In experiments on unstrained Ti (hexagonal), the band gap is 0 eV (a metal, no gap). With LAK, we obtain for fcc Ti (under biaxial strain of +3% in the (110) plane) a computed band gap of 0.00 eV.

Measurements on unstrained RbCl (NaCl structure, Fm-3m) find a band gap of 8.5 eV. Calculations on CsCl-type RbCl (under biaxial strain of -0.5% in the (110) plane) with HSE06@PBE yield a computed band gap of 6.46 eV.